Crystal & Symmetry & System & Functional & Remark & Result \\
\hline
CoSi2 & #225 & S randomly substituted for Si, 2.9 per 100 lattice sites, or 4% of the Si sites & DFT (PBEsol) & - & atomic RMSD from ideal lattice sites 0.06 Å; maximum principal strain of any cell against the equal-volume ideal crystal, uncertainty up to 2 percentage points 0.4 % \\
m-ZrO2 & - & defect pair of Ge incorporated on the Zr sublattice and N incorporated on the O sublattice, charge +3, on the O site with 3 Zr at 2.05 to 2.16 Å & DFT (r2SCAN) & such values missed their lab check & initial-state O 1s core-level binding energy shift relative to the pristine crystal for an atom 3.1 Å from the defect center (higher value of 2 inequivalent site types at that distance) 0.65 eV; initial-state O 1s ΔBE referenced to the defect-free host (1 atom, distance to defect center 3.4 Å, algebraic minimum over 2 nonequivalent sites at that distance) 0.47 eV; initial-state O 1s core-level binding energy shift relative to the pristine crystal for an atom 3.4 Å from the defect center (higher value of 2 inequivalent site types at that distance) 0.58 eV; initial-state O 1s core-level shift ΔE_B with respect to the perfect crystal for the atom at 3.5 Å from the defect centre 0.91 eV; initial-state O 1s core-level shift ΔE_B with respect to the perfect crystal for the atom at 4.2 Å from the defect centre 0.50 eV; initial-state O 1s core-level shift ΔE_B with respect to the perfect crystal for the atom at 5.4 Å from the defect centre 0.76 eV \\
amorphous-phase SnO2 & - & one H2O molecule, at one cell's lowest site, centred 2.3 Å from the nearest atom of the undisturbed glass, closest contact H to O 1.38 Å & r2SCAN+rVV10 & not checked against measurements; a learned potential made the glass; for the intact gas, which may also react with the glass & solution energy (relative to the free gas, negative if bound) -1.30 eV; ZPE term in the dissolution energy 0.10 eV \\
zinc-blende ZnS & F-43m & Sb on Zn's site & r2SCAN with HSE06 band edges & a further charge may be stable & minimum stable charge state -1 e \\
ordered Hf0.5Zr0.5O2 & #7 & defect pair of Y incorporated on the Hf sublattice and an O-site vacancy, polar orthorhombic phase, Hf and Zr in alternate (001) planes, charge 0, spin 1/2, on the O site with 2 Hf and 1 Zr at a mean 2.11 Å, about C1 symmetry, nucleus: Zr with 7 O at 2.04 to 2.28 Å, 3.54 Å from the atom with the most spin & hybrid DFT (HSE06) & - & quadrupolar coupling constant of ⁹¹Zr 22.5 MHz; asymmetry parameter of the electric-field-gradient (EFG) tensor 0.29; ∫(ρ↑ − ρ↓) dV over the atom's Voronoi cell 0.006 electrons; PAW-sphere s spin population of the atom 0.002 electrons; atomic d spin population ρ_d (PAW sphere) 0.004 electrons \\
W & Im-3m & Mn migration by the vacancy mechanism, path: the lowest for long-range travel, on W's site, paired with a vacancy of W & RPBE & the same calculation in PBEsol missed its lab check & migration volume ΔV_m = ∂E_m/∂P -0.3 Å^3; dE_m/dε for in-plane biaxial strain, (110) plane (ε > 0 in tension, min. over orientations) -50 meV/%; strain derivative of the migration barrier for biaxial strain in the (110) plane (tensile positive), maximum over orientations 59 meV/%; smallest signed change in migration barrier per unit tensile strain over all orientations, uniaxial stress along [100] -2 meV/%; highest change in migration barrier per unit tensile strain over all orientations, uniaxial stress along [100] 5 meV/% \\
the aqueous cleavage of the Si-H bond of Si(SiH3)F2-H (a cluster model of silicon) by HF2⁻ with NH4⁺ & - & 3 further explicit waters, etchant at 1 mol/L, its parts already together, associative path & DLPNO-CCSD(T)/CBS//B3LYP-D4 plus ωB97M-V/SMD solvation & this method missed its lab check & G_rel of the reactant complex (RC) at 25 °C, with the infinitely separated reactants set to zero 28.9 kJ mol⁻¹; Gibbs free energy of the first intermediate (adduct) relative to the separated reactants at 25 °C 1.8 kJ mol⁻¹; G(TS2) − G(separated reactants) for the Si–F bond-forming and H-transfer step at 25 °C 43.0 kJ mol⁻¹; G(INT2, adduct) − G(separated reactants) at 25 °C 40.1 kJ mol⁻¹; ΔG_rel(TS3) vs. separated reactants, Si-H dissociation plus H transfer, 25 °C 45.2 kJ mol⁻¹; Gibbs free energy of the product complex relative to the separated reactants at 25 °C -118.3 kJ mol⁻¹ \\
α-Al2O3 & R-3c & Hg on Al's site, net spin 0 μB at charge -1 and 1 μB at charge -2 & hybrid DFT (HSE06) & such values missed their lab check & ΔE_rel at q = -1, initial geometry q = -2 1.39 eV; HR factor, q = -1, starting at the q = -2 geometry 27; effective vibrational quantum ħΩ at charge -1 along the generalized coordinate Q between charge states -1 and -2 42 meV; ΔE_rel at q = -2, initial geometry q = -1 1.25 eV; HR factor, q = -2, starting at the q = -1 geometry 26; effective vibrational quantum ħΩ at charge -2 along the generalized coordinate Q between charge states -1 and -2 39 meV \\
Si(111):Cl with a single Cl on every topmost Si atom & - & surface Si atom (bonded to 2 Cl, and to 2 F of the adsorbate; 2.4 Å above the adsorbate-free surface's top heavy atom) beside reacted ClF3 (split into Cl (on Si), 2 × F (on Si) and Cl2FSi (with Cl2Si from the slab, with no bond to the surface)), coverage 0.87 per nm² & r2SCAN+rVV10 & other products may be lower & bond distance R(Si–Cl) 2.01 Å; Si–F(ads) bond length 1.57 Å \\
otherwise clean AlN(11-20) & - & reaction H2O(g) + Cl* → OH* + HCl(g) (exchange with a surface group; the molecule's H atom bonds to the surface group's Cl atom, and the rest of the molecule stays on the surface) at a surface Al atom, a neighbouring N bears H, 1.07 nm² cell & HSE06-D3(BJ)//r2SCAN+rVV10 & not checked against measurements & E_ads before reaction (negative = bound) -2.04 eV; ΔE from infinitely separated reactants to infinitely separated products 0.52 eV \\
adsorbate-free Ru(0001) & - & surface Ru atom (bonded to 9 Ru, and to N, Co and C of the adsorbate; level with the adsorbate-free surface's top heavy atom) beside intact adsorbed Co(CO)3(NO), coverage 0.99 per nm² & RPBE ΔSCF on r2SCAN+rVV10 geometries & its lab check passed, but had no case like this; partly dissociated, with a bond stretched by over 18% & E_B(Ru 3d5/2) (E_F = 0, calibrated to one experimental line) 279.89 eV; XPS chemical shift of Ru 3d5/2 from the substrate component -0.11 eV \\
luzonite Ga0.75Al0.25As & - & Cr incorporated on the Al sublattice, an ordered alloy & hybrid DFT (HSE06) & this method missed its lab check & maximum stable charge state, q_max 1 e; minimum stable charge state -1 e \\
SiO2 on Si0.5Ge0.5(001) strained to Si & - & O vacancy (charge 0; 3.0 Å into the amorphous SiO2 from the interface; nearest its centre are Si at 1.3 Å, Si at 1.4 Å and O at 2.4 Å) in a stack & PBEsol on HSE06 geometries & atoms' shifts narrowly missed their lab check; one small model of the interface; the alloy is an ordered stand-in & initial-state Si 2p BE with the defect minus that without it, for one atom 1.3 Å from the defect center -0.02 eV; initial-state Si 2p BE with the defect minus that without it, for one atom 1.4 Å from the defect center 0.00 eV; initial-state ΔBE(O 1s) due to the defect (avg. of 4 atoms, 2.4 Å from defect center) 0.05 eV; initial-state ΔBE(O 1s) due to the defect (avg. of 2 atoms, 2.6 Å from defect center) -0.04 eV; initial-state O 1s BE with the defect minus that without it, for one atom 3.2 Å from the defect center 0.04 eV; initial-state Si 2p BE with the defect minus that without it, for one atom 3.3 Å from the defect center -0.02 eV \\
substitutional Ru_Ti at the coincidence-site interface of C54-structure TiSi2(001) with 3C-SiC(111) terminated by Si & - & most stable site, one solute atom per 0.59 nm², matched at 3:7 surface cells, rotated by 10.7°, SiC strained by 1.6% and 1%, with a the shortest axis and c the longest & DFT (r2SCAN) & an idealized interface, with no sites tried inside the SiC & shortest Ru–Si interatomic distance involving the solute 2.36 Å; shortest Ru–Ti interatomic distance involving the solute 3.01 Å; QTAIM charge of the Ru solute -1.00 e; magnetic moment of the Ru solute (Hirshfeld) 0.00 μB; Voronoi polyhedral volume of the Ru solute atom 13.7 Å^3 \\
monoclinic HfO2 & #14 & defect pair of Lu incorporated on the Hf sublattice and Lu incorporated on the Hf sublattice, net spin 0 μB at charge 0 and 1 μB at charge -1, in a metastable form at charge -1 & HISS & one charge is never the lowest (negative U); such values missed their lab check & ΔE_rel at q = -1, initial geometry q = 0 4.65 eV \\
α-quartz SiO2 & - & defect pair of S incorporated on the O sublattice and Zr incorporated on the Si sublattice, charge +3, spin 1/2, about C1 symmetry & DD-PBE0 on HSE06 geometries & - & summed spin population Σρ(O) 0.25 electrons; summed spin population Σρ(S) 0.75 electrons; summed spin population Σρ(Si) 0.00 electrons; summed spin population Σρ(Zr) 0.00 electrons \\
BP:O (F-43m, [O] = 2.7×10²¹ cm⁻³, 6.25% of the P sublattice) & - & periodic array of neutral dopants, at the undoped r2SCAN lattice, site symmetry 3m, no spin-orbit coupling & LAK on r2SCAN geometries & not checked against measurements & calculated mean energy of the majority-spin in-gap impurity band above the valence band maximum 0.88 eV; calculated in-gap impurity band minimum above the VBM (majority spin) 0.74 eV; calculated highest energy of the dopant-induced gap band in the majority spin channel with respect to the VBM 0.99 eV; filling fraction of the dopant-induced majority-spin band in the gap 100 %; degree of localisation on O of the majority-spin impurity band in the gap 7 %; in-gap IB weight on the NN atoms of O (majority spin, ↑) 45 % \\
4H-SiC & P63mc & Si on C's site next to interstitial O, on the hexagonal site of C, net spin 1 μB at charge -1 and 0 μB at charge -2 & HSE06 + one-dimensional multiphonon theory & one charge is never the lowest (negative U); such values missed their lab check badly, and real capture can be far faster & σ_n (direct multiphonon, 300 K, q = -1) 2.4e-16 cm²; σ_n (direct multiphonon, 150 K, q = -1) 7.4e-17 cm²; σ_n (direct multiphonon, 450 K, q = -1) 3.8e-16 cm²; C_n (300 K, direct multiphonon capture, defect charge q = -1 before capture) 4.8e-09 cm³/s; thermal activation energy of σ_n near 300 K, electron capture at q = -1 0.03 eV \\
TaN & #187 & Br at a vacancy trap on the Ta sublattice, Br next to 6 N and 7 Ta, including the vacancy's formation, Br taken from HBr with release of H2, removed Ta referred to the pure element & RPBE on rescaled r2SCAN geometries & not checked against measurements & dissolution energy neglecting zero-point vibrations 8.15 eV; dissolution energy with r2SCAN zero-point correction 8.17 eV \\
yttrium in place of an titanium atom in amorphous Ti42Si8N50 & - & mean over sites & RPBE on r2SCAN geometries & not checked against measurements; a learned potential made the glass; some hops don't start from their lowest state; sites were chosen for an easy hop of the host's atom & migration barrier into a neighboring Ti vacancy 0.39 eV \\
freestanding monolayer h-BN with Mo substituted at the N site & - & - & dielectric-dependent range-separated hybrid r2SCAN & the conduction band edge is a weakly bound state; such values missed their lab check & charge-state transition level (0/+) under the CBM 5.72 eV; charge-state transition level (−/0) under the CBM 1.96 eV \\
amorphous Ga-Zn oxide (Ga:Zn = 1:1) & - & Zn atom (bonded to 3 O and 1 H; to 4 O without the defect; 1.77 Å from the defect) at an O vacancy holding two H (charge +2; as one H on metal and a hydroxyl; the missing O was bonded to 2 Ga and 1 Zn; nearest metals Ga at 1.5 Å, Zn at 2.4 Å, Ga at 2.5 Å, Zn at 3.1 Å and Zn at 3.3 Å) & DFT (r2SCAN) & not checked against measurements; a learned potential made the glass; without the cell's charged background, about 0.2 eV higher per unit of positive charge; with the core hole its sign may differ & initial-state chemical shift of the Zn 1s binding energy from its mean in the defect-free film 0.94 eV; initial-state chemical shift of the Zn 1s XPS binding energy from the same atom's defect-free value 0.84 eV \\
prereaction complex for the ligand exchange Rh(CH2CHCH2)3(g) + Zn(C2H5)2(g) → Rh(CH2CHCH2)2(C2H5)(g) + Zn(CH2CHCH2)(C2H5)(g) & - & singlet & PBE0-D3(BJ)//ωB97X-D3(BJ) & not checked against measurements & enthalpy relative to the separated reactants at 298 K -14.5 kJ mol⁻¹ \\
bare β-Si3N4(0001) & - & surface Si atom (bonded to 3 N, and to C of the adsorbate; 0.2 Å below the adsorbate-free surface's top heavy atom) beside reacted SiMe3(NHSiMe3) (split into C5H16NSi2 (on N and Si) and CH3 (on Si)), coverage 0.67 per nm² & HSE06 ΔSCF on r2SCAN+rVV10 geometries & its lab check passed, but had no case like this; the surface is metastable, as it has a lower form; other products may be lower & E_B(Si 2p3/2) (adsorbate-free surface E_vac = 0, calibrated to one experimental line) 107.00 eV; XPS chemical shift of Si 2p3/2 from the substrate component 0.19 eV \\
a-In–Ga–Zn–O with cation ratio In:Ga:Zn = 10:1:1 & - & O atom (neighbours In at 2.01 Å (which has 6 O), In at 2.10 Å (6 O), In at 2.11 Å (6 O)), defect-free, quenched sample 7, 1 eV broadening, energy scale calibrated to ZnO's measured peak & r2SCAN with a full core hole & such values missed their lab check; a learned potential made the glass & O K-edge XANES peak energy (peak 5 of 5) 546.2 eV \\
HfN & #225 & vacancy-mediated Ga diffusion, on N's site, paired with a vacancy of N & PBEsol on r2SCAN geometries & not checked against measurements; activation energies built on it missed their lab check & 3D migration barrier 3.55 eV; highest saddle-point energy for solute jumps, relative to the most stable solute–vacancy pair 3.55 eV \\
out-diffusion of nitrogen at the stepped (211) surface of rhodium & - & the most weakly bound atom of an adsorbed layer of 5.6 N atoms/nm² (4 per cell), with the others left on the surface, from its most stable site up to 2.15 Å deep to that on the surface & r2SCAN+rVV10 on rescaled rev-vdW-DF2 geometries & not checked against measurements; the slab may have a lower magnetic state & overall barrier height excluding zero-point energy 0.27 eV \\
gas-phase ion-pair formation e⁻ + ZrH(vinyl)3 → Zr(vinyl)3⁺ (rearranged) + H⁻ + e⁻ & - & - & B2GP-PLYP-D3(BJ)//ωB97X-D3(BJ) & not checked against measurements & thermochemical onset at 0 K 8.18 eV \\
Ge(100)-(2×1):H,OH with one of each on every dimer and all OH along the same edge of the row & - & C atom (in C5H2F6O2; bonded to 3 F and C; one of 2 alike) of reacted hexafluoroacetylacetone (enol) (turned into C5H3F6O3 (with OH from the slab, on Ge)), coverage 0.78 per nm² & PBEsol ΔSCF on r2SCAN+rVV10 geometries & not checked against measurements; other products may be lower & core-level C 1s binding-energy shift relative to C bonded to 3 F and C in gaseous Hhfac, a mean over 2 such atoms -2.23 eV \\
adsorbate-free Cu(111) & - & surface Cu atom (bonded to 9 Cu, and to Cl and Al of the adsorbate; 0.1 Å above the adsorbate-free surface's top heavy atom; one of 2 alike) beside intact adsorbed AlMeCl2, coverage 1.14 per nm² & r2SCAN+rVV10 & - & smallest bonded Cu–Cu distance 2.52 Å; d_max(Cu–Cu) 2.57 Å; Cu–Cl(ads) bond length 2.46 Å; Cu–Al(ads) bond length 2.71 Å \\
Si3H8(ads) → SiH3SiHSiH3(ads) + H(ads) on Mo3Si(110) (Si termination, O precoverage 17.0 nm⁻²) & - & 1.35 nm² cell & r2SCAN+rVV10//rev-vdW-DF2 & the same calculation in rev-vdW-DF2 missed its lab check on clean surfaces' barriers; the surface itself rearranges; the layer rearranges into a lower form than its reference; an adsorbed state may be short-lived; it may split as it lands; the layer has a lower arrangement that the search missed; the saddle has no imaginary mode on a rigid slab; counts from the reactant's rearranged layer; the top may be too high, as its layer is in a higher form than the reactant's; the search may have missed a lower arrangement of the layer; may include a further rebuilding of the surface & activation energy from the adsorbed reactant 1.36 eV \\
m-ZrO2(010) with TiN(001) top and bottom electrodes and 5.5 additional O atoms per nm² & - & Ti atom (bonded to 1 H at 1.75 Å and 6 N at 2.12 to 2.27 Å; bonded to the added H; 4.3 Å into the electrode from the electrode's outer plane) at interstitial H (3.3 Å into the electrode from the electrode's outer plane) in a stack & r2SCAN ΔSCF & atoms' shifts narrowly missed their lab check; one small model of the interface; a lower structure may be missing & Ti 2p3/2 core-electron binding energy (CEBE) from the Fermi level, with one-line calibration to experiment 455.03 eV; E_B(Ti 2p) − mean E_B(Ti 2p, defect-free electrode interior) -0.01 eV \\